## orthorhombic SnGe2Pb2 (Imm2)
AM05+SOC results
electronic density of states near the Fermi level (within about 0.2 eV): 0.165 states/eV per atom

## trigonal tantalum zirconium tungsten carbide (Ta2ZrWC2) (P3m1), in the unit cell of Ta2NbWC2
hybrid DFT (HSE06) results
electronic density of states near the Fermi level (within about 0.2 eV): 0.131 states/eV per atom

## MoPt2 (I4/mmm)
DFT-PBEsol results
remark: doubtful: the average over energy may be far from the value at the Fermi level itself, and can even change the other way
electronic density of states near the Fermi level (within about 0.2 eV): 0.728 states/eV per atom

## tetragonal calcium tantalum germanide (CaTaGe) (P4/nmm)
MS1 results
electronic density of states near the Fermi level (within about 0.2 eV): 0.487 states/eV per atom

## SrLaAgSn (F-43m)
WC results
electronic density of states near the Fermi level (within about 0.2 eV): 0.519 states/eV per atom
mean Fermi speed: 3.234 10⁵ m/s

## orthorhombic Mo-Rh-Co compound Mo2RhCo (Pmmm), +1.2% strain applied along the [001] axis
hybrid DFT (HSE06) results
electronic density of states near the Fermi level (within about 0.2 eV): 0.397 states/eV per atom
mean Fermi speed: 6.925 10⁵ m/s
strain energy: 2.834 meV atom⁻¹
uniaxial stress (tension positive): 5.631 GPa

## CdSn4Se4Te (Imm2), on the lattice of CdZn4Se4Te
DFT (r2SCAN) results
electronic density of states near the Fermi level (within about 0.2 eV): 0.390 states/eV per atom

## TaZnAl2 (I-4m2), on the lattice of WZnAl2
WC results
electronic density of states near the Fermi level (within about 0.2 eV): 0.351 states/eV per atom
mean Fermi speed: 5.330 10⁵ m/s

## cubic copper gallium nitride (Cu6Ga2N) (Fm-3m)
MS2 results
remark: doubtful
electronic density of states near the Fermi level (within about 0.2 eV): 0.395 states/eV per atom

## trigonal Zr6C2B (P-31m)
DFT (r2SCAN) results
electronic density of states near the Fermi level (within about 0.2 eV): 0.649 states/eV per atom

## tetragonal Sn4CGe3 (P-4m2)
MS2 results
electronic density of states near the Fermi level (within about 0.2 eV): 0.127 states/eV per atom

## tetragonal ordered Ba0.75Ca0.25 (I4/mmm), in the unit cell of Ba3Sr
HSE03 results
electronic density of states near the Fermi level (within about 0.2 eV): 1.513 states/eV per atom
mean Fermi speed: 2.017 10⁵ m/s

## orthorhombic Ti-Rh compound TiRh5 (Cmmm)
DFT-PBEsol results
electronic density of states near the Fermi level (within about 0.2 eV): 1.071 states/eV per atom
Voigt–Reuss–Hill shear modulus: 149.2 GPa
VRH Young's modulus: 377.9 GPa
Poisson's ratio (Hill): 0.266
longitudinal sound velocity v_l (polycrystalline): 6.413 km/s
polycrystalline transverse sound velocity: 3.620 km/s

## monoclinic tantalum monosulfide (Cm)
HSE12s results
electronic density of states near the Fermi level (within about 0.2 eV): 0.127 states/eV per atom

## Ba2ErBiO6 (Fm-3m)
DFT (r2SCAN) results
electronic density of states near the Fermi level (within about 0.2 eV): 0.496 states/eV per atom
spin polarization ratio near the Fermi energy: -99.98 %
largest atomic spin magnetic moment: 2.936 μB

## orthorhombic In2B3P2Sb3 (Imm2)
hybrid DFT (HSE06) results
remark: doubtful
electronic density of states near the Fermi level (within about 0.2 eV): 0.136 states/eV per atom

## hexagonal Pt-In compound Pt3In (P63/mmc)
DFT (LDA) results
electronic density of states near the Fermi level (within about 0.2 eV): 0.810 states/eV per atom
ΔE relative to Pm-3m: 49.99 meV atom⁻¹

## cubic Nb-Ni-Cu-Al compound NbNiCuAl (F-43m), in the unit cell of ZrNiCuAl
SCAN results
electronic density of states near the Fermi level (within about 0.2 eV): 0.529 states/eV per atom
mean Fermi speed: 3.882 10⁵ m/s
largest atomic spin magnetic moment: 0.000 μB

## rhombohedral AlGeSb (R-3m), in the unit cell of GaGeSb
hybrid DFT (HSE06) results
electronic density of states near the Fermi level (within about 0.2 eV): 0.050 states/eV per atom

## rhombohedral Sn2VS3Se3 (R3), biaxial ε_∥ = -1.2%, (0001) plane
HSE06+D3(BJ) results
electronic density of states near the Fermi level (within about 0.2 eV): 0.214 states/eV per atom
strain energy: 3.240 meV atom⁻¹
avg. in-plane stress (+ = tension): -2.036 GPa

## trigonal GaIn2As2Sb (P3m1), +0.8% strain applied along the [0001] axis
DFT (LDA) results
electronic density of states near the Fermi level (within about 0.2 eV): 0.069 states/eV per atom

## rhombohedral zirconium zinc nitride (Zr2ZnN) (R-3m)
optB88-vdW results
electronic density of states near the Fermi level (within about 0.2 eV): 0.576 states/eV per atom
mean Fermi speed: 3.434 10⁵ m/s

## tetragonal lanthanum yttrium tin oxide (La2Y2Sn2O) (I4/mmm)
hybrid DFT (HSE06) results
electronic density of states near the Fermi level (within about 0.2 eV): 0.852 states/eV per atom

## Zn5S2SeTe2 (C2/m)
r²SCAN+rVV10 results
electronic density of states near the Fermi level (within about 0.2 eV): 0.119 states/eV per atom

## tetragonal Ta-Pd compound TaPd2 (I4/mmm)
TM results
electronic density of states near the Fermi level (within about 0.2 eV): 0.523 states/eV per atom
mean Fermi speed: 3.965 10⁵ m/s

## NaCa3Zn2 (P4mm), on the lattice of SrCa3Zn2
OFR2 results
electronic density of states near the Fermi level (within about 0.2 eV): 0.721 states/eV per atom

## monoclinic ordered TaSi0.5Ge1.5 (Cm)
DFT-PBEsol results
electronic density of states near the Fermi level (within about 0.2 eV): 0.272 states/eV per atom
Voigt–Reuss–Hill shear modulus: 137.8 GPa
VRH Young's modulus: 325.4 GPa
ħω_p (directional average): 5.572 eV
direction-averaged ρλ: 13.58 10⁻¹⁶ Ω m²
Poisson's ratio (Hill): 0.181

## tetragonal V-Au compound VAu (P4/nmm)
hybrid DFT (HSE06) results
electronic density of states near the Fermi level (within about 0.2 eV): 0.485 states/eV per atom
spin polarization ratio near the Fermi energy: 16.51 %
largest atomic spin magnetic moment: 1.040 μB

## hexagonal Mn-Au compound MnAu5 (P-62m), pressure: 9 GPa
PBEsol+SOC results
electronic density of states near the Fermi level (within about 0.2 eV): 0.422 states/eV per atom
largest atomic spin magnetic moment: 3.910 μB
largest absolute orbital contribution to an atom's magnetic moment: 0.067 μB

## tetragonal Mg-Zr-Rh compound MgZr2Rh (P4mm), +0.5% strain applied along the [110] axis
DFT-PBEsol results
electronic density of states near the Fermi level (within about 0.2 eV): 0.493 states/eV per atom
mean Fermi speed: 4.031 10⁵ m/s
strain energy: 0.185 meV atom⁻¹
uniaxial stress (tension positive): 0.638 GPa

## TiP-type zirconium monoarsenide, +3.6% shear deformation between [11-20] and [0001]
hybrid DFT (HSE06) results
electronic density of states near the Fermi level (within about 0.2 eV): 0.256 states/eV per atom

## hexagonal La-Ag-Sn compound LaAgSn (P63mc)
DFT (r2SCAN) results
electronic density of states near the Fermi level (within about 0.2 eV): 0.163 states/eV per atom